{"compound": "trigonal CoAgCu", "space_group": "P3m1, no. 156", "method": "PW91", "remark": "not the ground state", "net magnetization [μB/atom]": 0.51}
{"compound": "Gd8BiSb5", "space_group": "I-4", "method": "PBE+U", "net magnetization [μB/atom]": 4.43}
{"compound": "TiNbCo4", "space_group": "F-43m", "method": "WC", "net magnetization [μB/atom]": 0.00}
{"compound": "tetragonal KFeTi2O6", "space_group": "P4/mmm, no. 123", "method": "DFT-PBE", "net magnetization [μB/atom]": 0.50}